Computed values

With DFT (r2SCAN), we obtain for PbCaS2 (C2/m) a formation energy of -1.5 eV/atom. With RPA@r2SCAN, we obtain for AlGa2PAs2 (P3m1) a formation energy of -0.6 eV/atom.